DFT results

We ran ωB97M-V/SMD//B3LYP-D4 on aqueous-phase scission of the silicon–tin bond in Si(OH)3-SnH3 (a molecular model for SiGeSn) by the OH⁻ ion (3 additional explicit water molecules, 1 M etchant, associative mechanism) (remark: this method missed its lab check) and found that its electronic energy of the pre-reaction complex with respect to the separated reactants is -96.2 kJ/mol, its electronic energy of the first transition state (Si–O bond formation with hydrogen transfer) with respect to the isolated reactants is -44.6 kJ/mol, its electronic energy of INT1 (adduct) relative to the isolated reactants is -75.8 kJ/mol, its relative electronic energy of TS2 (Si-Sn scission, separated reactants as zero) is -56.3 kJ/mol, its relative electronic energy of the second intermediate (bond cleaved, new group at the center, separated reactants set to zero) is -155.4 kJ/mol and its ΔE_el of the H-transfer transition state TS3 vs. separated reactants is -101.5 kJ/mol.

We ran ωB97M-V/SMD//B3LYP-D4 on the reaction of H3O⁺(aq) with the Y2O3 model cluster Y(OH)F(H2O)-OY(OH)2(H2O) that hydrolyzes the Y–O bond (3 more waters included explicitly, 1 mol dm⁻³ etchant, proceeds by hydrolysis) (remark: this method missed its lab check; includes the metal's uptake of water; the metal may hold too few waters; forms with a further bridge, which can be much lower, were left out) and found that its electronic energy of the pre-reaction complex with respect to the separated reactants is -197.9 kJ/mol, its ΔE‡ for Y–O cleavage relative to separated reactants is -166.9 kJ/mol and its electronic energy of the product complex relative to the isolated reactants is -171.4 kJ/mol.

We ran ωB97M-V/SMD//B3LYP-D4 on the aqueous GeH(GeH3)(OH)–H + H2O reaction (Ge–H cleavage, germanium cluster model) (direct pathway with no adduct intermediate, in pure water, 3 extra water molecules treated explicitly) (remark: this method missed its lab check) and found that its electronic energy of the pre-reaction complex with respect to the separated reactants is -29.3 kJ/mol, its electronic energy of the transition state relative to the separated reactants (Ge-O forms, Ge-H breaks and 3 H transfers) is 127.6 kJ/mol and its electronic energy of the product complex relative to the isolated reactants is -23.5 kJ/mol.

When the aqueous cleavage of the Si-N bond of SiH2(NH2)-NHSiH3 (a cluster model of hydrogen-rich nitride or polysilazane) by F⁻ (3 additional explicit water molecules, 1 M etchant, associative mechanism) is calculated with ωB97M-V/SMD//B3LYP-D4 (remark: this method missed its lab check), the electronic energy of the pre-reaction complex with respect to the separated reactants is -38.6 kJ/mol, the electronic energy of transition state 1 (silicon–fluorine bond formation) referenced to the infinitely separated reactants is -23.3 kJ/mol, the electronic energy of INT1 (adduct) relative to the isolated reactants is -48.8 kJ/mol, the electronic energy of TS2 (H transfer) relative to the separated reactants is -20.4 kJ/mol, the E_el(INT2, adduct) − E_el(separated reactants) is -43.2 kJ/mol and the third-transition-state electronic energy ΔE measured from the isolated reactants (Si–O bond making) is -9.2 kJ/mol.

We ran ωB97M-V/SMD//B3LYP-D4 on Si-F bond scission by NH3 in the halogen-etched Si model cluster Si(SiH3)3-F in water (3 additional explicit water molecules, 1 M etchant, associative mechanism) (remark: this method missed its lab check) and found that its electronic energy of the pre-reaction complex with respect to the separated reactants is -36.3 kJ/mol, its electronic energy of transition state 1 (silicon–nitrogen bond formation) referenced to the infinitely separated reactants is -15.3 kJ/mol, its electronic energy of the adduct intermediate relative to the separated reactants is -44.2 kJ/mol, its relative electronic energy of TS2 (Si-F scission, separated reactants as zero) is 4.8 kJ/mol and its electronic energy of the product complex relative to the isolated reactants is -5.0 kJ/mol.

When the aqueous cleavage of the Si-O bond of Si(OSiH3)2(NH2)-OSiH3 (a cluster model of silicon oxynitride) by HF with H3O⁺ (3 further explicit waters, etchant at 1 mol/L, its parts already together, associative path) is calculated with ωB97M-V/SMD//B3LYP-D4 (remark: this method missed its lab check), the electronic energy of the pre-reaction complex with respect to the separated reactants is -75.4 kJ/mol, the electronic energy of the first transition state (Si–F bond formation with 2 hydrogen transfers) with respect to the isolated reactants is -76.9 kJ/mol, the electronic energy of INT1 (adduct) relative to the isolated reactants is -130.2 kJ/mol, the E_el(TS2, Si–O forming) − E_el(separated reactants) is -89.3 kJ/mol, the E_el(INT2, adduct) − E_el(separated reactants) is -109.8 kJ/mol and the ΔE_el of the H-transfer transition state TS3 vs. separated reactants is -106.2 kJ/mol.

We ran ωB97M-V/SMD//B3LYP-D4 on HCl attack on GeH3-OH in water with cleavage of the Ge-O bond (microsolvated by 3 additional H2O, c(preassociated etchant) = 1 mol/L, associative path) (remark: this method missed its lab check) and found that its electronic energy of the pre-reaction complex with respect to the separated reactants is -34.0 kJ/mol, its electronic energy of the first transition state (Ge–Cl bond formation with 2 hydrogen transfers) with respect to the isolated reactants is -14.4 kJ/mol, its electronic energy of the adduct intermediate relative to the separated reactants is -48.2 kJ/mol and its electronic energy of the product complex relative to the isolated reactants is -48.4 kJ/mol.

When water-induced Si–C bond scission in aqueous Si(NH2)3-CH2SiH3 (a molecular model of SiCN) (neat H₂O, associative path, 3 added explicit H₂O) is calculated with ωB97M-V/SMD//B3LYP-D4 (remark: this method missed its lab check), the electronic energy of the pre-reaction complex with respect to the separated reactants is -42.3 kJ/mol, the electronic energy of transition state 1 (silicon–oxygen bond formation) referenced to the infinitely separated reactants is 25.8 kJ/mol, the electronic energy of INT1 (adduct) relative to the isolated reactants is -67.3 kJ/mol, the electronic energy of the second transition state relative to the separated reactants (Si-O forms and 2 H transfers) is 8.3 kJ/mol, the E_el(INT2, adduct) − E_el(separated reactants) is -63.6 kJ/mol and the TS3 electronic energy referenced to the free reactants (Si-C bond-breaking and H-transfer step) is 41.8 kJ/mol.

We ran ωB97M-V/SMD//B3LYP-D4 on oxidation by aqueous HO2⁻ of the Si–H bond in silicon modeled as a Si(SiH3)2F–H cluster (3 extra explicit H2O, [etchant] = 1 M, multistep oxidation pathway) (remark: this method missed its lab check) and found that its electronic energy of the pre-reaction complex with respect to the separated reactants is -38.8 kJ/mol, its electronic energy of the adduct intermediate relative to the separated reactants is -91.4 kJ/mol and its electronic energy of the product complex relative to the isolated reactants is -512.9 kJ/mol.

When water-induced Ge–Si bond scission in aqueous GeH(SiH3)2-SiH3 (a molecular model of SiGe) (direct pathway with no adduct intermediate, in pure water, 3 extra water molecules treated explicitly) is calculated with ωB97M-V/SMD//B3LYP-D4 (remark: this method missed its lab check), the electronic energy of the pre-reaction complex with respect to the separated reactants is -20.0 kJ/mol, the electronic energy of the transition state relative to the separated reactants (Ge-O forms, Ge-Si breaks and 4 H transfers) is 165.8 kJ/mol and the electronic energy of the product complex relative to the isolated reactants is -3.4 kJ/mol.

We ran ωB97M-V/SMD//B3LYP-D4 on the aqueous cleavage of the Si-F bond of Si(OSiH3)3-F (a cluster model of fluorinated SiO2) by water (helped by NH4⁺) (3 additional explicit water molecules, 1 M etchant, associative mechanism) (remark: this method missed its lab check) and found that its electronic energy of the pre-reaction complex with respect to the separated reactants is -31.1 kJ/mol, its electronic energy of transition state 1 (silicon–oxygen bond formation) referenced to the infinitely separated reactants is -17.4 kJ/mol, its electronic energy of INT1 (adduct) relative to the isolated reactants is -28.7 kJ/mol, its electronic energy of TS2 (H transfer) relative to the separated reactants is -13.4 kJ/mol, its E_el(INT2, adduct) − E_el(separated reactants) is -17.3 kJ/mol and its relative electronic energy of TS3 (Si-F scission, separated reactants set to zero) is 6.1 kJ/mol.

We ran ωB97M-V/SMD//B3LYP-D4 on the aqueous oxidation of the Si-Si bond of SiH(GeH3)2-SiH3 (a cluster model of SiGe) by HO2⁻ (3 extra explicit H2O, [etchant] = 1 M, multistep oxidation pathway) (remark: this method missed its lab check) and found that its electronic energy of the pre-reaction complex with respect to the separated reactants is -32.9 kJ/mol, its electronic energy of transition state 1 (silicon–oxygen bond formation) referenced to the infinitely separated reactants is -26.3 kJ/mol, its electronic energy of the intermediate relative to the separated reactants (with the bond whole) is -44.2 kJ/mol, its electronic energy of the second transition state relative to the separated reactants (Si-O forms, Si-Si breaks and O-O breaks) is -6.7 kJ/mol and its electronic energy of the product complex relative to the isolated reactants is -543.8 kJ/mol.

When the aqueous cleavage of the In-O bond of In(OH)2(H2O)-OZn(OH)(H2O)2 (a cluster model of an oxide of In, Ga, Zn or Sn, such as IGZO or ITO) by H2O2 (keeping its O-O bond) (3 further explicit waters, etchant at 1 mol/L, a path on which the metal first binds the new group) is calculated with ωB97M-V/SMD//B3LYP-D4 (remark: this method missed its lab check; includes the metal's uptake of water; the metal may hold too few waters; forms with a further bridge, which can be much lower, were left out), the electronic energy of the pre-reaction complex with respect to the separated reactants is -74.3 kJ/mol, the electronic energy of transition state 1 (indium–oxygen bond formation) referenced to the infinitely separated reactants is -68.3 kJ/mol, the ΔE_elec of Int1 (incoming non-aqua ligand coordinated to the metal, bond not yet cleaved) relative to infinitely separated reactants is -74.1 kJ/mol, the electronic energy of TS2 (H transfer) relative to the separated reactants is -66.3 kJ/mol, the electronic energy of the second reaction intermediate referenced to the free reactants (before bond cleavage, metal bearing a new non-water ligand) is -78.6 kJ/mol and the ΔE_el of the H-transfer transition state TS3 vs. separated reactants is -34.5 kJ/mol.

When the aqueous cleavage of the Si-O bond of Si(OSiH3)2(OCH3)-OSiH3 (a cluster model of SiO2) by OH⁻ (3 further explicit waters, etchant at 1 mol/L, associative path) is calculated with ωB97M-V/SMD//B3LYP-D4 (remark: this method missed its lab check), the electronic energy of the pre-reaction complex with respect to the separated reactants is -32.2 kJ/mol, the electronic energy of transition state 1 (silicon–oxygen bond formation) referenced to the infinitely separated reactants is -26.5 kJ/mol, the electronic energy of the adduct intermediate relative to the separated reactants is -95.5 kJ/mol, the relative electronic energy of TS2 (Si-O scission, separated reactants as zero) is -57.1 kJ/mol and the electronic energy of the product complex relative to the isolated reactants is -86.4 kJ/mol.

When the reaction of H3PO4 with GaCl2(H2O)–PH2 (model compound for GaP) that cleaves the Ga–P linkage in aqueous solution (3 additional explicit water molecules, 1 M etchant, pathway in which the metal first binds the incoming group) is calculated with ωB97M-V/SMD//B3LYP-D4 (remark: this method missed its lab check; includes the metal's uptake of water; the metal may hold too few waters), the electronic energy of the pre-reaction complex with respect to the separated reactants is -55.6 kJ/mol, the electronic energy of transition state 1 (gallium–oxygen bond formation) referenced to the infinitely separated reactants is -31.8 kJ/mol, the ΔE_elec of Int1 (incoming non-aqua ligand coordinated to the metal, bond not yet cleaved) relative to infinitely separated reactants is -74.4 kJ/mol, the ΔE(TS2, 2 H transfers) relative to separated reactants is -18.6 kJ/mol, the electronic energy of the second reaction intermediate referenced to the free reactants (before bond cleavage, metal bearing a new non-water ligand) is -63.5 kJ/mol and the relative electronic energy of TS3 (Ga-P scission, separated reactants set to zero) is -59.1 kJ/mol.

We ran ωB97M-V/SMD//B3LYP-D4 on the reaction of HF with Ge(GeH3)(SiH3)(OH)–SiH3 (model compound for SiGe) that cleaves the Ge–Si linkage in aqueous solution (explicit solvation by 3 extra waters, 1 molar etchant, direct channel, not via an adduct) (remark: this method missed its lab check) and found that its electronic energy of the pre-reaction complex with respect to the separated reactants is -36.7 kJ/mol, its electronic energy of the transition state relative to the separated reactants (Ge-F forms, Ge-Si breaks and 2 H transfers) is 108.7 kJ/mol and its electronic energy of the product complex relative to the isolated reactants is -59.2 kJ/mol.

We ran ωB97M-V/SMD//B3LYP-D4 on the aqueous oxidation of the Si-Si bond of SiH(OH)-SiH2 in the ring SiH(OH)(SiH2)3 (a cluster model of amorphous silicon) by HO2⁻ (3 extra explicit H2O, [etchant] = 1 M, multistep oxidation pathway) (remark: this method missed its lab check) and found that its electronic energy of the pre-reaction complex with respect to the separated reactants is -68.7 kJ/mol, its electronic energy of transition state 1 (silicon–oxygen bond formation) referenced to the infinitely separated reactants is -54.6 kJ/mol, its electronic energy of the adduct intermediate relative to the separated reactants is -78.8 kJ/mol, its electronic energy of the second transition state relative to the separated reactants (Si-O forms, Si-Si breaks, O-O breaks and H transfer) is -68.8 kJ/mol and its electronic energy of the product complex relative to the isolated reactants is -638.7 kJ/mol.

When acid hydrolysis of the Zr–N bond by aqueous H3O⁺ in the Zr(OH)3-NH2 cluster model of an oxidized zirconium nitride surface (3 more waters included explicitly, 1 mol dm⁻³ etchant, proceeds by hydrolysis) is calculated with ωB97M-V/SMD//B3LYP-D4 (remark: this method missed its lab check; includes the metal's uptake of water; the metal may hold too few waters), the electronic energy of the pre-reaction complex with respect to the separated reactants is -188.8 kJ/mol, the ΔE‡ for Zr–N cleavage relative to separated reactants is -134.5 kJ/mol and the electronic energy of the product complex relative to the isolated reactants is -176.4 kJ/mol.

We ran ωB97M-V/SMD//B3LYP-D4 on the oxidation of the Si-Ge bond in the SiGe cluster model Si(GeH3)3-GeH3 by aqueous peracetic acid (oxidation in a single elementary step, 1 molar etchant, 3 more waters included explicitly) (remark: this method missed its lab check) and found that its electronic energy of the pre-reaction complex with respect to the separated reactants is -32.9 kJ/mol, its electronic energy of the transition state relative to the separated reactants (Si-O forms, Ge-O forms, Si-Ge breaks, O-O breaks and H transfer) is 76.1 kJ/mol and its electronic energy of the product complex relative to the isolated reactants is -445.9 kJ/mol.

When the aqueous cleavage of the Si-O bond of Si(OH)-O at a corner of the prism Si6O9, on the edge between its two triangles, whose other corners bear H (a cluster model of SiO2) by HF (3 additional explicit water molecules, 1 M etchant, associative mechanism) is calculated with ωB97M-V/SMD//B3LYP-D4 (remark: this method missed its lab check), the electronic energy of the pre-reaction complex with respect to the separated reactants is -30.4 kJ/mol, the electronic energy of transition state 1 (silicon–fluorine bond formation) referenced to the infinitely separated reactants is -8.6 kJ/mol, the electronic energy of INT1 (adduct) relative to the isolated reactants is -28.1 kJ/mol, the ΔE(TS2, 2 H transfers) relative to separated reactants is 0.4 kJ/mol, the E_el(INT2, adduct) − E_el(separated reactants) is -0.1 kJ/mol and the relative electronic energy of TS3 (Si-O scission, separated reactants set to zero) is 0.1 kJ/mol.

We ran ωB97M-V/SMD//B3LYP-D4 on the aqueous cleavage of the Ge-O bond of GeCl3-OGeH3 (a cluster model of GeO2) by acid hydrolysis with H3O⁺ (3 further explicit waters, etchant at 1 mol/L, associative path) (remark: this method missed its lab check) and found that its electronic energy of the pre-reaction complex with respect to the separated reactants is -27.1 kJ/mol, its electronic energy of transition state 1 (germanium–oxygen bond formation) referenced to the infinitely separated reactants is -13.7 kJ/mol, its electronic energy of INT1 (adduct) relative to the isolated reactants is -22.8 kJ/mol, its electronic energy of TS2 (H transfer) relative to the separated reactants is -10.1 kJ/mol, its E_el(INT2, adduct) − E_el(separated reactants) is -11.8 kJ/mol and its ΔE_el of the H-transfer transition state TS3 vs. separated reactants is -8.3 kJ/mol.

When the aqueous cleavage of the Si-O bond of Si(OSiH3)2(NH2)-OSiH3 (a cluster model of silicon oxynitride) by H3PO4 (3 further explicit waters, etchant at 1 mol/L, associative path) is calculated with ωB97M-V/SMD//B3LYP-D4 (remark: this method missed its lab check), the electronic energy of the pre-reaction complex with respect to the separated reactants is -58.5 kJ/mol, the electronic energy of the first transition state (Si–O bond formation with hydrogen transfer) with respect to the isolated reactants is -43.9 kJ/mol, the electronic energy of INT1 (adduct) relative to the isolated reactants is -103.1 kJ/mol, the E_el(TS2, Si–O forming) − E_el(separated reactants) is -61.5 kJ/mol, the E_el(INT2, adduct) − E_el(separated reactants) is -87.6 kJ/mol and the ΔE‡ of TS3 for 3 H transfers, measured from the separated reactants is -53.1 kJ/mol.

We ran ωB97M-V/SMD//B3LYP-D4 on the aqueous cleavage of the Ge-H bond of GeH(GeH3)2-H (a cluster model of germanium) by OH⁻ (1 further explicit water, etchant at 1 mol/L, direct path with no adduct) (remark: this method missed its lab check; with so few waters the separated reactants lie too high, so the etchant seems too reactive) and found that its electronic energy of the pre-reaction complex with respect to the separated reactants is -15.7 kJ/mol, its E_el(INT, bond broken, new group on the center) − E_el(separated reactants) is 51.7 kJ/mol, its electronic energy of TS2 (H transfer) relative to the separated reactants is 67.2 kJ/mol and its electronic energy of the product complex relative to the isolated reactants is -1.0 kJ/mol.

We ran ωB97M-V/SMD//B3LYP-D4 on the aqueous cleavage of the Ta-O bond of TaO(OH)2-OTaO(OH)2 (a cluster model of Ta2O5) by water (helped by NH3) (3 further explicit waters, etchant at 1 mol/L, hydrolysis) (remark: this method missed its lab check; includes the metal's uptake of water; the metal may hold too few waters; forms with a further bridge, which can be much lower, were left out) and found that its electronic energy of the pre-reaction complex with respect to the separated reactants is -182.2 kJ/mol, its ΔE‡ for Ta–O cleavage relative to separated reactants is -125.0 kJ/mol and its electronic energy of the product complex relative to the isolated reactants is -123.8 kJ/mol.